DFT results

[HSE06 ΔSCF on r2SCAN geometries] monoclinic zirconia (space group P2_1/c), C-Ti pair (C_O–Ti_Zr), charge -2, on the O site with 4 Zr at 2.15 to 2.27 Å, atom: C with 1 Ti at 1.90 Å and 3 Zr at 2.17 to 2.22 Å, part of the defect (remark: such values missed their lab check): C 1s core-level shift with respect to the carbon interstitial in the +4 charge state = -12.00 eV